First-principles data

barium-doped ZrO₂, antipolar orthorhombic phase (Pbca), 3.12% of cation sites doped, 1.56% of oxygen sites vacant as compensation, Zr₃₁BaO₆₃ SQS supercell, one configuration, matched to the polar phase's (001) plane at +1% biaxial strain, own lowest-energy orientation by r2SCAN (remark: not checked against measurements) => energy above the polar Pca2_1 film -14.5 meV per formula unit
P42/nmc tetragonal modification of Hf₀.₅Zr₀.₅O₂, Hf₁₆Zr₁₆O₆₄ SQS supercell, one configuration, matched to the polar phase's (001) plane at -2% biaxial strain, own lowest-energy orientation by r2SCAN (remark: the same calculation in r2SCAN+rVV10 missed its lab check) => energy above the polar Pca2_1 film 49.9 meV per formula unit
polar orthorhombic HfO₂ (space group 29) with cation-site Mg at 3.12% and compensating O vacancies on 1.56% of the O sublattice, Hf₃₁MgO₆₃ SQS supercell, one configuration, matched to the polar phase's (001) plane at -1% biaxial strain, own lowest-energy orientation by HSE06 on r2SCAN+rVV10 geometries (remark: not checked against measurements) => energy above the polar Pca2_1 film 0.0 meV per formula unit
gadolinium-doped ZrO₂, antipolar orthorhombic phase (Pbca), 6.25% of cation sites doped, 1.56% of oxygen sites vacant as compensation, Zr₃₀Gd₂O₆₃ SQS supercell, one configuration, matched to the polar phase's (001) plane at +1% biaxial strain, own lowest-energy orientation by HSE06 on r2SCAN+rVV10 geometries (remark: not checked against measurements) => energy above the polar Pca2_1 film -3.3 meV per formula unit
polar orthorhombic Hf₀.₅Zr₀.₅O₂ (space group 29) with cation-site Gd at 6.25% and compensating O vacancies on 1.56% of the O sublattice, Hf₁₅Zr₁₅Gd₂O₆₃ SQS supercell, one configuration, matched to the polar phase's (001) plane at -3% biaxial strain, own lowest-energy orientation by PBEsol (remark: not checked against measurements) => energy above the polar Pca2_1 film -58.8 meV per formula unit
tetragonal (P42/nmc) HfO2 with Ce on 6.25% of the cation sites, clamped to the polar phase's (001) plane at +2% biaxial strain, in its own lowest orientation, one quasi-random Hf30Ce2O64 cell by r2SCAN+rVV10 (remark: this method missed its lab check; the tetragonal cell is distorted, and is tetragonal only on average) => energy above the polar Pca2_1 film 0.0 meV per formula unit
monoclinic Hf₀.₅Zr₀.₅O₂, space group P21/c, with Ce substituted on 6.25% of the cation sublattice, Hf₁₅Zr₁₅Ce₂O₆₄ SQS supercell, one configuration, matched to the polar phase's (001) plane at 0% biaxial strain, own lowest-energy orientation by r2SCAN (remark: not checked against measurements) => energy above the polar Pca2_1 film -33.4 meV per formula unit
orthorhombic Pca2₁ HfO₂, on a (111) polar-phase template at +2% epitaxial strain, each phase in its own minimum-energy orientation by PBEsol (remark: not checked against measurements) => energy above the polar Pca2_1 film 0.0 meV per formula unit